Simulation summary

crystal & space group & theory & result \\
\hline
C$_{8}$H$_{10}$N$_{4}$O$_{2}$ & #14 & HSE06 hybrid DFT & calculated bandgap energy 3.4 eV \\
AlPoBr & P21/c & r2SCAN+rVV10 & aluminum 3p occupation number per atom 1.7; polonium 6p occupation number per atom 4.2; occupied Po 6p band centre relative to the VBM -1.73 eV; bromine 4p occupation number per atom 5.4; occupied Br 4p band centre relative to the VBM -2.47 eV \\